Computed values

(11-20) Al3 As2 Sb1 surface in P3m1, 6.2 Å film / HSE06 hybrid DFT / calculated minimum direct energy gap 0.838 eV
As1 F6 Na1, slab cut parallel to the (001) plane, about 8 Å thick (on the ordered crystal's own axes), with Cl for the outermost F / HSE06 hybrid DFT / calculated minimum direct energy gap 5.450 eV